Relaxed structures from a DFT study of SiH3SiHSiH3 adsorbed on Si-terminated CoSi2(111) precovered with 4.0 (Cp) per nm²

They can include metastable forms and reference structures, such as a clean host or a free molecule. Learned potentials proposed many of the starting structures, and made any amorphous part.

A slab (C30Co48H37Si99), relaxed in rev-vdW-DF2 with the first 72 atoms held:
214
Lattice="13.1029 0 0 -6.5515 11.3475 0 0 0 30" pbc="T T F"
Si 4.368 0 6
Si 10.919 0 6
Si 1.092 1.891 6
Si 7.643 1.891 6
Si -2.184 3.783 6
Si 4.368 3.783 6
Si 1.092 5.674 6
Si 7.643 5.674 6
Si -2.184 7.565 6
Si 4.368 7.565 6
Si -5.46 9.456 6
Si 1.092 9.456 6
Co 2.184 0 6.772
Co 8.735 0 6.772
Co -1.092 1.891 6.772
Co 5.46 1.891 6.772
Co 2.184 3.783 6.772
Co 8.735 3.783 6.772
Co -1.092 5.674 6.772
Co 5.459 5.674 6.772
Co -4.368 7.565 6.772
Co 2.184 7.565 6.772
Co -1.092 9.456 6.772
Co 5.459 9.456 6.772
Si 0 0 7.544
Si 6.551 0 7.544
Si 3.276 1.891 7.544
Si 9.827 1.891 7.544
Si 0 3.783 7.544
Si 6.551 3.783 7.544
Si -3.276 5.674 7.544
Si 3.276 5.674 7.544
Si 0 7.565 7.544
Si 6.551 7.565 7.544
Si -3.276 9.456 7.544
Si 3.276 9.456 7.544
Si 2.184 0 9.088
Si 8.735 0 9.088
Si -1.092 1.891 9.088
Si 5.46 1.891 9.088
Si 2.184 3.783 9.088
Si 8.735 3.783 9.088
Si -1.092 5.674 9.088
Si 5.459 5.674 9.088
Si -4.368 7.565 9.088
Si 2.184 7.565 9.088
Si -1.092 9.456 9.088
Si 5.459 9.456 9.088
Co 0 0 9.861
Co 6.551 0 9.861
Co 3.276 1.891 9.861
Co 9.827 1.891 9.861
Co 0 3.783 9.861
Co 6.551 3.783 9.861
Co -3.276 5.674 9.861
Co 3.276 5.674 9.861
Co 0 7.565 9.861
Co 6.551 7.565 9.861
Co -3.276 9.456 9.861
Co 3.276 9.456 9.861
Si 4.368 0 10.633
Si 10.919 0 10.633
Si 1.092 1.891 10.633
Si 7.643 1.891 10.633
Si -2.184 3.783 10.633
Si 4.368 3.783 10.633
Si 1.092 5.674 10.633
Si 7.643 5.674 10.633
Si -2.184 7.565 10.633
Si 4.368 7.565 10.633
Si -5.46 9.456 10.633
Si 1.092 9.456 10.633
Si 6.538 0.027 12.172
Si 3.279 1.879 12.184
Si 9.79 1.905 12.188
Si -0.002 3.781 12.165
Si 6.55 3.763 12.172
Si 3.294 5.627 12.175
Si 9.825 5.675 12.157
Si 0.025 7.562 12.173
Si 6.565 7.562 12.167
Si 3.304 9.45 12.167
Si -3.272 9.502 12.176
Si -6.548 11.345 12.174
Co 10.911 0.01 12.906
Co 1.091 1.889 12.948
Co 10.912 3.792 12.945
Co 7.65 5.655 12.95
Co 4.376 7.54 12.924
Co -2.174 7.579 12.918
Co 1.128 9.484 12.894
Co 7.599 1.886 13.026
Co 4.385 3.737 13.029
Co 1.107 5.661 12.965
Co -5.445 9.458 12.976
Co 4.383 0.037 13.08
Si 12.003 1.897 13.647
Si -1.094 5.684 13.627
Si 5.469 5.659 13.641
Si -4.358 7.556 13.611
Si 2.197 7.562 13.636
Si -1.06 9.451 13.573
Si 2.163 0.011 13.722
Si 8.753 0.019 13.716
Si 2.18 3.765 13.678
Si 8.736 3.785 13.721
Si 5.46 9.455 13.654
Si 5.454 1.909 13.886
Si 1.099 9.457 15.139
Si 10.945 0.009 15.187
Si 4.358 7.527 15.228
Si 1.075 1.934 15.306
Si 7.607 1.917 15.336
Si -2.193 3.843 15.271
Si 7.657 5.636 15.277
Si 1.097 5.676 15.334
Si -2.237 7.656 15.25
Si 4.256 0.137 15.436
Si 4.348 3.738 15.399
Si 7.594 9.507 15.355
Co -1.113 9.557 15.81
Co -1.103 1.921 15.917
Co 2.162 3.802 15.942
Co 5.436 5.663 15.89
Co -1.115 5.764 15.875
Co 2.169 7.611 15.913
Co 8.693 7.598 15.853
Co 5.401 9.453 15.912
Co 2.103 0.043 16.005
Co 8.737 3.735 16.075
Co 2.245 11.317 16.102
Co 5.449 1.933 16.48
Si 9.88 1.884 16.541
Si -0.02 7.661 16.468
Si 0.039 11.316 16.46
Si -3.29 5.756 16.626
Si 3.302 9.412 16.589
Si 6.546 7.544 16.676
Si 13.02 0.019 16.77
Si -0.111 3.849 16.767
Si 6.554 3.955 16.838
Si 3.28 5.745 16.782
Si -3.275 9.501 16.779
Si 3.105 1.968 16.969
H 5.069 2.442 17.85
C 4.815 9.383 17.998
C 8.741 3.868 18.166
Si 1.657 10.875 18.26
H -1.697 7.271 18.424
C 5.723 8.184 18.365
C 5.581 10.643 18.444
Si 6.054 0.914 18.52
C 9.561 5.126 18.457
C 7.31 4.197 18.622
H -4.138 8.362 18.624
H 1.132 9.502 18.581
H 9.145 2.988 18.695
C -0.267 3.878 18.722
H 5.15 7.304 18.683
C -3.211 8.959 18.702
H 3.943 9.277 18.694
H 11.46 0.106 18.761
H 3.295 0.633 18.844
H -2.536 4.949 18.843
H 2.268 4.973 18.783
C 3.012 5.794 18.753
C 2.909 1.672 18.925
H 0.729 3.398 18.889
H 1.609 7.589 18.9
H 0.712 1.138 18.989
C -2.018 8.129 19.01
H 11.621 1.988 19.105
H 5.103 0.036 19.231
H 6.856 3.431 19.267
C 7.427 5.485 19.336
H 0.32 6.002 19.339
C 8.693 5.955 19.312
C 2.445 7.044 19.331
C -1.226 2.99 19.438
C 6.569 8.757 19.435
C 1.556 1.569 19.515
H 6.748 1.764 19.534
C 6.468 10.103 19.499
H 4.772 4.605 19.552
C -0.258 5.112 19.559
C 4.125 5.464 19.678
H 6.603 5.936 19.882
H 9.054 6.821 19.863
C -3.294 9.884 19.863
C 3.685 2.357 19.996
H 4.744 2.596 19.959
H -4.098 10.592 20.032
H 7.2 8.158 20.09
C -1.452 8.557 20.174
H -6.109 10.73 20.215
Si 8.957 0.223 20.384
H 9.177 1.696 20.47
C 3.127 7.368 20.465
C -1.625 3.592 20.591
H -0.559 8.141 20.644
C -1.026 4.91 20.667
C 4.167 6.379 20.686
C -2.258 9.634 20.713
C 1.562 2.066 20.785
H 3.667 10.867 20.791
C 2.889 2.562 21.08
H 2.932 8.226 21.11
H 10.805 3.167 21.337
H 1.33 11.188 21.353
H 0.705 2.121 21.455
H -1.189 5.629 21.47
H 4.871 6.39 21.518
H -2.067 10.156 21.652
H 3.193 3.03 22.015

A slab (C30Co48H37Si99), relaxed in rev-vdW-DF2 with the first 72 atoms held:
214
Lattice="13.1029 0 0 -6.5515 11.3475 0 0 0 30" pbc="T T F"
Si 4.368 0 6
Si 10.919 0 6
Si 1.092 1.891 6
Si 7.643 1.891 6
Si -2.184 3.783 6
Si 4.368 3.783 6
Si 1.092 5.674 6
Si 7.643 5.674 6
Si -2.184 7.565 6
Si 4.368 7.565 6
Si -5.46 9.456 6
Si 1.092 9.456 6
Co 2.184 0 6.772
Co 8.735 0 6.772
Co -1.092 1.891 6.772
Co 5.46 1.891 6.772
Co 2.184 3.783 6.772
Co 8.735 3.783 6.772
Co -1.092 5.674 6.772
Co 5.459 5.674 6.772
Co -4.368 7.565 6.772
Co 2.184 7.565 6.772
Co -1.092 9.456 6.772
Co 5.459 9.456 6.772
Si 0 0 7.544
Si 6.551 0 7.544
Si 3.276 1.891 7.544
Si 9.827 1.891 7.544
Si 0 3.783 7.544
Si 6.551 3.783 7.544
Si -3.276 5.674 7.544
Si 3.276 5.674 7.544
Si 0 7.565 7.544
Si 6.551 7.565 7.544
Si -3.276 9.456 7.544
Si 3.276 9.456 7.544
Si 2.184 0 9.088
Si 8.735 0 9.088
Si -1.092 1.891 9.088
Si 5.46 1.891 9.088
Si 2.184 3.783 9.088
Si 8.735 3.783 9.088
Si -1.092 5.674 9.088
Si 5.459 5.674 9.088
Si -4.368 7.565 9.088
Si 2.184 7.565 9.088
Si -1.092 9.456 9.088
Si 5.459 9.456 9.088
Co 0 0 9.861
Co 6.551 0 9.861
Co 3.276 1.891 9.861
Co 9.827 1.891 9.861
Co 0 3.783 9.861
Co 6.551 3.783 9.861
Co -3.276 5.674 9.861
Co 3.276 5.674 9.861
Co 0 7.565 9.861
Co 6.551 7.565 9.861
Co -3.276 9.456 9.861
Co 3.276 9.456 9.861
Si 4.368 0 10.633
Si 10.919 0 10.633
Si 1.092 1.891 10.633
Si 7.643 1.891 10.633
Si -2.184 3.783 10.633
Si 4.368 3.783 10.633
Si 1.092 5.674 10.633
Si 7.643 5.674 10.633
Si -2.184 7.565 10.633
Si 4.368 7.565 10.633
Si -5.46 9.456 10.633
Si 1.092 9.456 10.633
Si 3.226 9.443 12.125
Si 0.027 0.026 12.154
Si 6.545 0.025 12.173
Si 3.252 1.88 12.183
Si 9.777 1.925 12.173
Si 0.012 3.772 12.17
Si 6.564 3.765 12.178
Si 3.275 5.6 12.169
Si 9.806 5.688 12.158
Si 6.589 7.531 12.154
Si 0.014 7.563 12.178
Si -3.309 9.506 12.189
Co 10.88 0.024 12.853
Co -2.197 3.806 12.916
Co 4.344 7.516 12.881
Co -2.201 7.596 12.918
Co 1.097 9.476 12.937
Co 4.38 0.05 13.042
Co 7.618 1.885 13.031
Co 4.381 3.716 13.029
Co 1.097 5.656 12.998
Co 7.645 5.668 13.021
Co 1.075 1.874 13.06
Co 7.613 9.463 13.069
Si 5.379 9.454 13.306
Si 11.959 1.901 13.585
Si 5.443 5.646 13.612
Si -1.117 5.693 13.586
Si -1.095 9.465 13.592
Si 8.765 0.011 13.726
Si 2.196 3.767 13.706
Si 8.761 3.779 13.741
Si -4.342 7.561 13.693
Si 2.201 7.551 13.654
Si 2.208 0.004 13.768
Si 5.49 1.894 13.868
Si 4.503 11.305 15.138
Si -2.08 3.805 15.239
Si 4.497 7.516 15.203
Si 1.268 9.434 15.19
Si 7.719 1.884 15.335
Si -2.096 7.624 15.253
Si 4.413 0.082 15.4
Si 1.235 1.898 15.446
Si 4.488 3.722 15.399
Si 7.816 5.61 15.358
Si 1.268 5.676 15.366
Co 5.737 9.424 15.397
Si -5.177 9.455 15.448
Co -0.974 1.862 15.833
Co -0.959 5.72 15.82
Co -0.945 9.515 15.828
Co 5.588 5.652 15.852
Co 2.358 7.614 15.934
Co 2.313 3.797 15.975
Co -4.239 7.523 15.963
Co 2.283 0.019 16.072
Co 8.88 3.677 16.1
Co 2.425 11.257 16.117
Si 10.022 1.835 16.503
Co 5.588 1.893 16.476
Si 0.132 7.611 16.464
Si 0.2 11.283 16.476
Si 3.71 9.408 16.613
Si 0.004 3.803 16.726
Si -3.096 5.67 16.67
Si 6.599 7.607 16.655
Si 6.535 11.234 16.701
Si 6.679 3.924 16.843
Si 3.465 5.722 16.773
Si -3.054 9.468 16.821
Si 3.281 1.955 16.984
H 5.222 2.399 17.851
C 8.848 3.824 18.188
C 4.775 9.354 18.206
Si 1.826 10.845 18.264
H -1.529 7.2 18.444
C 5.768 8.168 18.369
C 5.671 10.604 18.42
Si 6.18 0.856 18.521
C 9.681 5.069 18.496
C 7.413 4.161 18.631
H -3.963 8.316 18.634
H 1.344 9.457 18.583
H 9.236 2.933 18.707
C -0.174 3.791 18.67
H 2.409 4.888 18.719
C 3.14 5.722 18.729
H 5.27 7.256 18.72
C -3.029 8.901 18.73
H 11.639 0.111 18.791
H 3.417 0.593 18.839
H 0.817 3.291 18.839
H 0.846 1.123 18.935
C 3.047 1.637 18.929
H -2.436 4.877 18.925
H 1.71 7.5 18.871
H 11.681 1.917 19.016
C -1.847 8.054 19.038
H 4.11 9.296 19.091
H -1.332 11.323 19.218
H 6.956 3.403 19.284
C 7.531 5.458 19.331
H 0.47 5.881 19.343
C 8.799 5.918 19.32
C 2.536 6.951 19.318
C -1.137 2.9 19.377
C 6.723 8.729 19.361
C 6.658 10.075 19.403
C 1.679 1.542 19.487
H 6.863 1.709 19.536
C -0.123 4.997 19.545
H 4.891 4.538 19.556
C 4.229 5.386 19.68
H 6.702 5.921 19.861
H 9.158 6.784 19.872
C -3.113 9.815 19.9
C 3.81 2.291 20.029
H 4.873 2.517 20.016
H 7.383 8.126 19.982
H -3.903 10.538 20.067
H -5.86 10.708 20.064
C -1.289 8.461 20.213
Si 9.034 0.236 20.407
H 9.177 1.718 20.501
C 3.175 7.253 20.481
C -1.49 3.467 20.563
C -0.861 4.769 20.668
C 4.223 6.277 20.711
H -0.408 8.028 20.687
C 1.666 2.014 20.767
C -2.088 9.542 20.757
H 3.763 10.949 20.858
C 2.993 2.486 21.098
H 2.947 8.094 21.139
H 10.951 3.03 21.311
H 1.396 11.152 21.345
H 0.798 2.06 21.422
H -0.984 5.461 21.501
H 4.899 6.275 21.567
H -1.898 10.053 21.701
H 3.282 2.933 22.048

A slab (C30Co48H37Si99), relaxed in rev-vdW-DF2 with the first 72 atoms held:
214
Lattice="13.1029 0 0 -6.5515 11.3475 0 0 0 30" pbc="T T F"
Si 4.368 0 6
Si 10.919 0 6
Si 1.092 1.891 6
Si 7.643 1.891 6
Si -2.184 3.783 6
Si 4.368 3.783 6
Si 1.092 5.674 6
Si 7.643 5.674 6
Si -2.184 7.565 6
Si 4.368 7.565 6
Si -5.46 9.456 6
Si 1.092 9.456 6
Co 2.184 0 6.772
Co 8.735 0 6.772
Co -1.092 1.891 6.772
Co 5.46 1.891 6.772
Co 2.184 3.783 6.772
Co 8.735 3.783 6.772
Co -1.092 5.674 6.772
Co 5.459 5.674 6.772
Co -4.368 7.565 6.772
Co 2.184 7.565 6.772
Co -1.092 9.456 6.772
Co 5.459 9.456 6.772
Si 0 0 7.544
Si 6.551 0 7.544
Si 3.276 1.891 7.544
Si 9.827 1.891 7.544
Si 0 3.783 7.544
Si 6.551 3.783 7.544
Si -3.276 5.674 7.544
Si 3.276 5.674 7.544
Si 0 7.565 7.544
Si 6.551 7.565 7.544
Si -3.276 9.456 7.544
Si 3.276 9.456 7.544
Si 2.184 0 9.088
Si 8.735 0 9.088
Si -1.092 1.891 9.088
Si 5.46 1.891 9.088
Si 2.184 3.783 9.088
Si 8.735 3.783 9.088
Si -1.092 5.674 9.088
Si 5.459 5.674 9.088
Si -4.368 7.565 9.088
Si 2.184 7.565 9.088
Si -1.092 9.456 9.088
Si 5.459 9.456 9.088
Co 0 0 9.861
Co 6.551 0 9.861
Co 3.276 1.891 9.861
Co 9.827 1.891 9.861
Co 0 3.783 9.861
Co 6.551 3.783 9.861
Co -3.276 5.674 9.861
Co 3.276 5.674 9.861
Co 0 7.565 9.861
Co 6.551 7.565 9.861
Co -3.276 9.456 9.861
Co 3.276 9.456 9.861
Si 4.368 0 10.633
Si 10.919 0 10.633
Si 1.092 1.891 10.633
Si 7.643 1.891 10.633
Si -2.184 3.783 10.633
Si 4.368 3.783 10.633
Si 1.092 5.674 10.633
Si 7.643 5.674 10.633
Si -2.184 7.565 10.633
Si 4.368 7.565 10.633
Si -5.46 9.456 10.633
Si 1.092 9.456 10.633
Si 6.539 0.006 12.161
Si 3.282 1.905 12.172
Si 9.847 1.872 12.165
Si 0.018 3.778 12.164
Si 6.567 3.803 12.175
Si 3.273 5.686 12.172
Si 9.823 5.669 12.172
Si -0.04 7.55 12.17
Si 6.568 7.585 12.167
Si 3.282 9.447 12.164
Si -3.302 9.469 12.187
Si -6.521 11.322 12.185
Co 7.644 1.89 12.948
Co -2.165 3.775 12.919
Co 4.397 7.577 12.929
Co 1.076 9.44 12.919
Co 4.358 0.014 12.959
Co 1.105 1.874 12.962
Co 4.376 3.799 12.96
Co 1.084 5.672 12.959
Co 7.65 5.717 12.967
Co -2.237 7.565 12.961
Co 7.647 9.438 13.05
Co 4.398 11.31 12.974
Si -1.079 1.892 13.65
Si 8.751 3.779 13.644
Si -1.114 9.456 13.642
Si 2.179 11.338 13.584
Si 5.465 1.904 13.656
Si 2.192 3.791 13.659
Si -1.103 5.68 13.69
Si 5.464 5.668 13.71
Si 2.179 7.558 13.662
Si 2.194 0.01 13.758
Si 8.722 7.572 13.831
Si 5.479 9.453 13.794
Si -2.115 3.787 15.228
Si 7.648 5.651 15.242
Si 4.366 7.547 15.163
Si 1.013 9.513 15.218
Si 11.04 0.022 15.287
Si 4.364 0.074 15.317
Si 1.13 1.888 15.321
Si 7.68 1.919 15.31
Si 4.38 3.801 15.312
Si 1.026 5.732 15.293
Si -2.223 7.617 15.263
Si -5.446 9.514 15.38
Co 8.798 0.011 15.822
Co -1.053 1.926 15.912
Co 5.491 1.921 15.907
Co 2.171 3.814 15.915
Co 8.806 3.803 15.908
Co -1.136 9.477 15.908
Co -1.196 5.748 16.031
Co 5.478 5.724 16.039
Co 2.187 7.631 15.954
Co 2.202 0.045 16.07
Co 5.469 9.436 16.271
Co -4.35 7.556 16.41
Si 3.228 9.494 16.351
Si 3.215 5.648 16.628
Si 9.786 5.622 16.591
Si 6.576 7.521 16.595
Si 9.86 1.855 16.706
Si 0.037 3.811 16.704
Si 6.588 3.777 16.695
Si 0.019 7.643 16.691
Si -3.25 9.533 16.702
Si 0.057 11.321 16.709
Si -0.015 0.099 16.917
Si 3.278 1.99 16.872
C 3.092 8.086 17.911
C 9.025 4.097 17.964
C 5.242 6.833 18.041
C 4.263 9.091 18.011
C -1.151 5.897 18.073
C 3.71 6.7 18.149
C 5.532 8.364 18.11
C 7.546 4.047 18.415
H 4.875 4.259 18.411
C -0.384 4.646 18.446
C 9.663 2.779 18.453
C -0.313 7.097 18.528
H 9.488 4.897 18.585
H -2.123 5.952 18.585
H 2.277 8.365 18.582
H 4.784 1.593 18.669
H 4.133 9.959 18.661
C 0.191 11.262 18.661
H 6.762 1.011 18.827
C 3.889 2.235 18.776
H 0.957 2.349 18.77
H 10.694 2.866 18.82
H 7.185 5.022 18.772
H 5.769 6.286 18.83
Si 8.787 7.434 18.783
C 0.06 0.272 18.911
H 6.25 8.696 18.867
H 2.429 10.989 18.887
H -0.997 3.894 18.955
H -0.867 7.907 19.023
H -5.543 11.06 19.011
C 4.306 3.63 19.089
H 3.419 6.296 19.13
C 1.439 10.695 19.226
C 0.252 1.696 19.278
C 0.757 5.128 19.251
C 0.769 6.479 19.324
H 7.496 6.901 19.355
H -1.939 10.835 19.354
C 8.719 2.325 19.496
C 7.554 3.01 19.473
H -3.905 10.514 19.476
C -0.88 10.638 19.481
H 1.483 4.466 19.724
H 1.48 7.057 19.914
C 5.617 11.143 19.912
C 3.154 1.826 20.005
H 6.709 2.845 20.145
H 5.354 10.107 20.094
H 2.718 0.847 20.165
H 8.951 1.517 20.188
C -0.548 2.011 20.337
C 3.895 3.963 20.342
Si -4.198 9.28 20.252
C 1.131 9.871 20.266
C -0.311 9.837 20.426
H 10.064 4.804 20.557
Si -3.188 6.299 20.594
C 11.826 0.827 20.735
H -0.606 2.975 20.843
H 4.076 4.913 20.848
C 3.18 2.838 20.914
H -1.846 6.858 20.94
H 1.844 9.347 20.904
H -5.466 9.491 21.018
H -0.841 9.267 21.188
H -3.099 9.15 21.256
H 11.157 0.761 21.593
H 8.987 6.605 21.733
H 2.738 2.811 21.91

A slab (C30Co48H37Si99), relaxed in rev-vdW-DF2 with the first 72 atoms held:
214
Lattice="13.1029 0 0 -6.5515 11.3475 0 0 0 30" pbc="T T F"
Si 4.368 0 6
Si 10.919 0 6
Si 1.092 1.891 6
Si 7.643 1.891 6
Si -2.184 3.783 6
Si 4.368 3.783 6
Si 1.092 5.674 6
Si 7.643 5.674 6
Si -2.184 7.565 6
Si 4.368 7.565 6
Si -5.46 9.456 6
Si 1.092 9.456 6
Co 2.184 0 6.772
Co 8.735 0 6.772
Co -1.092 1.891 6.772
Co 5.46 1.891 6.772
Co 2.184 3.783 6.772
Co 8.735 3.783 6.772
Co -1.092 5.674 6.772
Co 5.459 5.674 6.772
Co -4.368 7.565 6.772
Co 2.184 7.565 6.772
Co -1.092 9.456 6.772
Co 5.459 9.456 6.772
Si 0 0 7.544
Si 6.551 0 7.544
Si 3.276 1.891 7.544
Si 9.827 1.891 7.544
Si 0 3.783 7.544
Si 6.551 3.783 7.544
Si -3.276 5.674 7.544
Si 3.276 5.674 7.544
Si 0 7.565 7.544
Si 6.551 7.565 7.544
Si -3.276 9.456 7.544
Si 3.276 9.456 7.544
Si 2.184 0 9.088
Si 8.735 0 9.088
Si -1.092 1.891 9.088
Si 5.46 1.891 9.088
Si 2.184 3.783 9.088
Si 8.735 3.783 9.088
Si -1.092 5.674 9.088
Si 5.459 5.674 9.088
Si -4.368 7.565 9.088
Si 2.184 7.565 9.088
Si -1.092 9.456 9.088
Si 5.459 9.456 9.088
Co 0 0 9.861
Co 6.551 0 9.861
Co 3.276 1.891 9.861
Co 9.827 1.891 9.861
Co 0 3.783 9.861
Co 6.551 3.783 9.861
Co -3.276 5.674 9.861
Co 3.276 5.674 9.861
Co 0 7.565 9.861
Co 6.551 7.565 9.861
Co -3.276 9.456 9.861
Co 3.276 9.456 9.861
Si 4.368 0 10.633
Si 10.919 0 10.633
Si 1.092 1.891 10.633
Si 7.643 1.891 10.633
Si -2.184 3.783 10.633
Si 4.368 3.783 10.633
Si 1.092 5.674 10.633
Si 7.643 5.674 10.633
Si -2.184 7.565 10.633
Si 4.368 7.565 10.633
Si -5.46 9.456 10.633
Si 1.092 9.456 10.633
Si 3.323 1.869 12.171
Si 9.868 1.89 12.179
Si -0.075 3.777 12.171
Si 6.486 3.765 12.169
Si -3.213 5.675 12.185
Si 3.319 5.652 12.177
Si -0.071 7.556 12.166
Si 6.487 7.565 12.158
Si -3.226 9.477 12.172
Si 3.299 9.451 12.172
Si -0.072 11.344 12.16
Si 6.467 11.344 12.17
Co 1.059 1.885 12.881
Co 7.615 1.884 12.889
Co 1.063 5.667 12.876
Co 7.621 5.662 12.862
Co 1.035 9.447 12.891
Co 7.618 9.459 12.858
Co 4.352 7.563 13.085
Co 4.344 11.345 13.15
Co 4.392 0.003 13.232
Co 4.363 3.728 13.165
Co 10.912 3.775 13.179
Co -2.186 7.604 13.159
Si 2.125 3.776 13.493
Si 8.686 3.773 13.513
Si 2.13 7.561 13.516
Si 8.676 7.571 13.464
Si -4.427 11.345 13.484
Si 2.116 11.337 13.491
Si 5.509 5.668 13.697
Si -1.03 1.886 13.773
Si 5.577 1.876 13.849
Si -1.025 5.677 13.76
Si 5.528 9.449 13.764
Si -1.007 9.466 13.835
Si 1.391 1.921 15.194
Si 7.971 1.866 15.193
Si 1.426 5.641 15.188
Si 8.063 5.684 15.153
Si 1.338 9.422 15.168
Si -5.173 9.47 15.161
Si 4.832 3.713 15.448
Si 4.812 7.549 15.409
Si -1.739 7.593 15.444
Si 4.858 0.011 15.503
Si -1.713 3.813 15.541
Si 4.829 11.334 15.463
Co 2.644 0.021 15.638
Co -3.926 7.603 15.626
Co 2.611 3.791 15.666
Co 9.158 3.762 15.698
Co 2.549 7.561 15.747
Co 2.588 11.292 15.665
Co 5.929 5.637 15.947
Co -0.658 5.731 16.038
Co -0.685 1.876 16.054
Co 5.873 9.427 16.128
Co 5.943 1.851 16.401
Si 7.093 3.806 16.54
Co -0.687 9.466 16.503
Si 3.524 1.905 16.62
Si 3.699 5.648 16.617
Si 0.472 7.542 16.645
Si 7.112 7.496 16.645
Si -3.018 9.476 16.587
Si 3.626 9.452 16.627
Si 0.606 11.28 16.646
Si 0.581 0.022 16.661
Si 10.12 1.858 16.727
Si -2.955 5.73 16.731
Si 0.536 3.813 16.793
C 2.274 7.556 17.803
C 6.308 9.389 18.131
C 5.224 1.461 18.34
C 3.074 6.338 18.306
H 1.288 7.491 18.378
C 2.961 8.824 18.357
C -5.919 10.6 18.438
H 8.726 0.974 18.481
C 3.831 1.977 18.539
H 10.082 4.298 18.546
H 7.523 5.189 18.485
C 7.136 8.152 18.46
H 4.492 10.981 18.542
H 5.451 0.417 18.554
C 6.133 2.539 18.597
C 9.793 5.371 18.635
C 9.708 1.46 18.655
H -0.869 3.585 18.673
C 0.237 3.698 18.74
H 2.405 5.568 18.719
H 5.371 9.391 18.68
H 2.254 9.595 18.71
C -4.611 10.027 18.823
H 7.163 2.377 18.91
C -4.652 8.664 18.879
Si -0.911 9.15 18.865
C 4.018 3.34 19.046
C 10.732 0.492 19.123
H 3.108 1.35 19.066
C 5.337 3.67 19.064
C 8.383 5.412 19.112
H 6.666 7.432 19.141
H -1.771 7.936 19.084
H -3.766 10.637 19.132
H 0.726 1.533 19.176
H -3.828 8.033 19.211
H -6.343 11.266 19.198
H 0.312 5.893 19.326
H 3.195 3.973 19.355
H 5.75 4.626 19.374
C 3.948 6.922 19.356
C 3.842 8.265 19.425
C 0.77 2.554 19.523
C 0.551 4.87 19.601
C 9.639 2.446 19.765
H 8.914 3.251 19.841
C -2.549 5.859 19.822
H -1.471 5.883 19.882
H 4.522 6.313 20.056
H 4.29 8.882 20.206
C 11.224 0.894 20.327
C 8.348 5.804 20.415
H 1.47 7.375 20.501
H 3.818 0.252 20.551
Si 0.649 8.614 20.62
C 10.535 2.101 20.732
C 1.265 2.999 20.708
Si -1.803 10.445 20.721
C 1.13 4.445 20.758
H 12.002 0.398 20.909
C -3.403 6.071 20.861
H 7.453 5.912 21.03
H 1.571 9.737 20.978
H 1.714 2.384 21.489
H -0.652 11.011 21.496
H 1.455 5.083 21.58
H -2.527 9.463 21.588
H 10.697 2.634 21.668
H -0.238 8.368 21.803
H -3.117 6.378 21.867
